Simulation summary

SiO2(101) (α-cristobalite) terminated by 2.4 OH and 2.4 trimethylsilyloxy groups per nm², band of the antisymmetric deformation of CH3 bonded to Si (4 modes per cell) at the reacting site before the step O-H* + SiMe3(NMe2) → O-SiMe3* + HNMe2, cell covering 1.6 square nanometres / DFT (PBEsol) (remark: not checked against measurements; one of several forms of this termination; rough, from few k-points) / infrared intensity per cell, sum of the two in-plane polarizations 9.3 km/mol
adsorbate-free Mo(110), band of the wag of CH2 bonded to C and three Mo (one mode per cell) at the reacting site after the step ZnEt2 → ZnEt* + Et*, cell covering 1.1 square nanometres / rev-vdW-DF2 (remark: not checked against measurements; the product may have lower forms) / IR intensity per cell from the dynamic dipole normal to the surface 1.4 km/mol
amorphous InGaZnO4 surface carrying 6.9 × 10¹⁴ OH/cm², band of the rock of SiH2 bonded to two O (mixed with the skeletal bend at SiH2 bonded to two O; one mode per cell) at the reacting site after the step O-H* + O-SiH2(NEt2)* → (O)2SiH2* + HNEt2 (earlier: SiH2(NEt2)2 binds at O-H and loses NEt2 as HNEt2), cell covering 1.2 square nanometres / rev-vdW-DF2 (remark: not checked against measurements; one small patch, and a learned potential made the glass; the product may have lower forms) / IR intensity per cell from the dynamic dipole normal to the surface 27 km/mol
adsorbate-free Ir(111), band of the antisymmetric Ir-N stretch of NH2 bonded to two Ir (2 modes per cell) at the reacting site after the step N2H4 → NH2* + NH2* (N2H4 dissociates at its N-N bond), cell covering 1.0 square nanometres / rev-vdW-DF2 (remark: not checked against measurements; the product may have lower forms) / IR intensity per cell from the dynamic dipole normal to the surface 0.0 km/mol
Si0.75Ge0.25(001)-2×1 (clean), band of the Si-Si stretch of SiH2 bonded to Si (one mode per cell) at the reacting site after the step Si2H6(g) → Si2H5* + H* (at the two atoms of one dimer (bare Si and bare Si)), cell covering 2.4 square nanometres / DFT (PBEsol) (remark: not checked against measurements; the product may have lower forms) / IR intensity per cell from the dynamic dipole normal to the surface 0.9 km/mol
hydroxylated MgO(111), with 13.1 bridging OH per nm², band of the bend of OH bonded to three Mg (mixed with the bend of OH bonded to Hf and three Mg; the 3rd highest in wavenumber of 4 such; 3 modes per cell) at the reacting site after the step O-H* + Hf(NMe2)4 → O-Hf(NMe2)3* + HNMe2, cell covering 0.9 square nanometres / DFT (PBEsol) (remark: not checked against measurements; the product may have lower forms) / IR intensity per cell from the dynamic dipole normal to the surface 20 km/mol
hydroxylated (-111) surface of monoclinic HfO2 with 2.3 terminal OH/nm² and 2.3 bridging OH/nm², band of the antisymmetric deformation of CH3 bonded to C (4 modes per cell) at the reacting site after the step O-H* + GaEt3 → O-GaEt2* + C2H6, cell covering 1.3 square nanometres / DFT (PBEsol) (remark: not checked against measurements; the product may have lower forms; rough, from few k-points) / infrared intensity per cell, sum of the two in-plane polarizations 17 km/mol
bare W(110), band of the antisymmetric deformation of CH3 bonded to N (the higher in wavenumber of 2 such; 2 modes per cell) at the reacting site after the step SiMe3(NMe2) → SiMe3* + NMe2*, 1.1 nm² cell / DFT (PBEsol) (remark: not checked against measurements; the product may have lower forms) / IR intensity per cell from the dynamic dipole normal to the surface 3.3 km/mol
Si(110) surface with all other sites capped by H, band of the rock of SiH3 bonded to Si (mixed with the rock of SiH3 bonded to Ge; 2 modes per cell) at the reacting site after the step Si2H6(g) → SiH3* + SiH3* (at two bonded surface atoms (bare Si and bare Ge)), cell covering 1.3 square nanometres / DFT (PBEsol) (remark: not checked against measurements; the product may have lower forms) / IR intensity per cell from the dynamic dipole normal to the surface 0.8 km/mol
bare p(2x2) Ge(100) slab with buckled Ge–Ge dimers, band of the rock of CH3 bonded to N (the highest in wavenumber of 4 such; one mode per cell) at the reacting site after the step SiMe3(NMe2) → SiMe3* + NMe2*, cell covering 1.3 square nanometres / rev-vdW-DF2 (remark: not checked against measurements; the product may have lower forms) / IR intensity per cell from the dynamic dipole normal to the surface 0.3 km/mol
adsorbate-free Ru(0001), band of the W-F stretch of F bonded to W (one mode per cell) at the reacting site before the step WF5* → WF4* + F* (earlier: WF6 dissociates at its bond to F), cell covering 1.0 square nanometres / DFT (PBEsol) (remark: not checked against measurements) / IR intensity per cell from the dynamic dipole normal to the surface 52 km/mol
(0001) surface of β-Si3N4 bearing 6.0 NH2 and 6.0 NH per square nanometer, band of the antisymmetric deformation of CH3 bonded to N (8 modes per cell) at the reacting site before the step N-Hf(NH2)(NMe2)2* + NH3 → N-Hf(NH2)2(NMe2)* + HNMe2 (earlier: Hf(NMe2)4 binds at N-H and loses NMe2 as HNMe2, then NH3 replaces the grafted group's NMe2 with NH2, releasing HNMe2), cell covering 1.5 square nanometres / rev-vdW-DF2 (remark: not checked against measurements) / IR intensity per cell from the dynamic dipole normal to the surface 8.3 km/mol
hydroxylated α-Al2O3(1-102) (4.1 terminal OH/nm², 4.1 bridging OH/nm²), band of the bend of OH bonded to Al and Hf (the lower in wavenumber of 2 such; one mode per cell) at the reacting site after the step O-H* + HfCl4 → O-HfCl3* + HCl, cell covering 1.2 square nanometres / rev-vdW-DF2 (remark: not checked against measurements; the product may have lower forms) / IR intensity per cell from the dynamic dipole normal to the surface 48 km/mol
OH-terminated 4H-SiC(0001) (one OH per surface Si atom), band of the rock of CH3 bonded to Si (mixed with the Si-O stretch of OH bonded to Si; the highest in wavenumber of 3 such; 3 modes per cell) at the reacting site after the step O-H* + SiMe3(NMe2) → O-SiMe3* + HNMe2, cell covering 1.0 square nanometres / DFT (PBEsol) (remark: not checked against measurements; an idealized termination; the product may have lower forms; rough, from few k-points) / infrared intensity per cell, sum of the two in-plane polarizations 170 km/mol